Computed values

With DFT-PBEsol, we obtain for Ru5Pt in P-6m2 a compression modulus of 333 GPa.

Calculations on Rh2In3 in P-3m1 (-2.4% uniaxial strain along [0001], other dimensions held) with DFT-HSE06 yield a frequency of the lowest Γ-point optical mode (negative values denote imaginary frequencies) of 107.3 1/cm.